Simulation summary

Crystal  Case  Method  Remark  Principal ¹⁷⁷Hf hyperfine value (smallest in size) [MHz]  Principal ¹⁷⁷Hf hyperfine value (middle in size) [MHz]  Principal ¹⁷⁷Hf hyperfine value (largest in size) [MHz]
ferroelectric orthorhombic HfO2  In-for-Hf substitution, charge 0, spin 1/2, about C1 symmetry, nucleus: Hf with 7 O at 2.04 to 2.22 Å, 2.04 Å from the atom with the most spin  HSE06  a lower, rearranged state exists; the electron may be partly the host's own; the isotropic part lacks core polarization  -23.5  -25.1  -26.1